Computed values

Formula	Symmetry	Method	Remark	B_0 [GPa]	measured
SrScZn4	Pmmm, no. 47	r2SCAN	-	52	-
MgO	Cmc21, no. 36	PBEsol	-	114	MgO (periclase, Fm-3m): bulk modulus 160 GPa (isothermal)
Nb2WB6	R-3m, no. 166	HSE06	-	313	-
Cs2TlIrCl6	Fm-3m, no. 225	PBEsol	-	25	-
ZrCu2Ga2	I4/mmm, no. 139	MACE-MPA-0 (machine-learned potential)	-	118	-
La2HfZrO7	Cm, no. 8	PBEsol	-	103	-
Cr6AlSi	P4/mmm	PET-OMat-S (machine-learned potential)	-	151	-
CdCoSnSe4	I-4, no. 82	PBEsol	not the ground state	31	-
Sr4MgCdP2As2	Pm, no. 6	SevenNet-l3i5 (machine-learned potential)	-	38	-
LaCoSn5	P4/mmm, no. 123	r2SCAN	-	71	-
ZrRhAs	F-43m, no. 216	LDA	-	172	-
CaZnSn	F-43m, no. 216	PBEsol	-	50	-